Computed values

thermal ALD of WSi2 on Si-terminated tetragonal WSi2(112) from W(CH3)6, then SiH2Cl2, doses: 10 Pa for 2 s then 100 Pa for 10 s, with 5 s purges / a mean-field microkinetic model on r²SCAN+rVV10//rev-vdW-DF2 (worse than guessing on published processes) (remark: this model missed its lab check; growth from the precursor alone may be false; the model has no sink for the precursor's carbon, so any that stays limits growth; some by-products' volatility is assumed; saturation is unsure, as dense layers rebuild the surface; no growth of WSi2, with solid C favoured; that may be false, as this functional puts deposition too far uphill; not yet steady) / net areal density of Si atoms added per cycle at 200 °C 0.00 atoms/nm² / net areal density of W atoms added per cycle at 200 °C 0.015 atoms/nm²
thermal ALD of TiSi2 on Si-terminated C49-TiSi2(021) (axes a < c < b) from Ti(N(CH3)2)4, then SiH2Cl2, doses: 10 Pa for 2 s then 100 Pa for 10 s, with 5 s purges / a mean-field microkinetic model on r²SCAN+rVV10//rev-vdW-DF2 (worse than guessing on published processes) (remark: this model missed its lab check; the model has no sink for the precursor's carbon, so any that stays limits growth; no growth of TiSi2, with solid C favoured; that may be false, as this functional puts deposition too far uphill; not yet steady) / net areal density of Si atoms added per cycle at 100 °C 0.018 atoms/nm² / net areal density of Ti atoms added per cycle at 100 °C 0.00 atoms/nm²
thermal atomic layer deposition of TaSi2 on the silicon-terminated (10-12) surface of TaSi2 from Ta(N(CH3)2)5 followed by SiH2Cl2, doses: 10 Pa for 2 s then 100 Pa for 10 s, with 5 s purges / a mean-field microkinetic model on r²SCAN+rVV10//rev-vdW-DF2 (worse than guessing on published processes) (remark: this model missed its lab check; the model has no sink for the precursor's carbon, so any that stays limits growth; no growth of TaSi2, with solid Si3N4 favoured; that may be false, as this functional puts deposition too far uphill) / net areal density of Si atoms added per cycle at 100 °C 0.00 atoms/nm² / net areal density of Ta atoms added per cycle at 100 °C 0.00 atoms/nm² / net areal density of Si atoms added per cycle at 200 °C 0.00 atoms/nm² / net areal density of Ta atoms added per cycle at 200 °C 0.00 atoms/nm² / net areal density of Si atoms added per cycle at 300 °C 0.00 atoms/nm² / net areal density of Ta atoms added per cycle at 300 °C 0.00 atoms/nm²
thermal TiSi ALD (TiI4 → SiH2I2) on the Si-terminated (210) face of TiSi (axis convention b < c < a), doses: 10 Pa for 2 s then 100 Pa for 10 s, with 5 s purges / a mean-field microkinetic model on RPBE//rev-vdW-DF2 (worse than guessing on published processes) (remark: this model missed its lab check; some by-products' volatility is assumed; no growth of TiSi; that may be false, as this functional puts deposition too far uphill; the amount may depend on the film's assumed reach) / net areal density of Si atoms added per cycle at 400 °C 0.00 atoms/nm² / net areal density of Ti atoms added per cycle at 400 °C 0.00 atoms/nm²